DFT results

Sn on Ga's site with added H near the interface of amorphous Al2O3 on β-Ga2O3(-201), β-Ga2O3, d = 0.5 Å from interface 1 | HSE06 (remark: one site in one model; this method missed its lab check) | Fermi contact coupling of 119Sn at the atom carrying the most spin, charge state +1 -16951.4 MHz